Calculated properties

DFT (PBEsol) run on Zr4CuAuSe8 in F-43m, no. 216 finished: ΔH_mix relative to Zr2CuSe4 (Fd-3m) and Zr2AuSe4 (Fd-3m) = 4.891 meV per atom
optB88-vdW run on ordered In0.5Ga0.5N(11-20) surface in R-3m, no. 166, 9.4 Å thick film finished: vacuum work function = 4.98 eV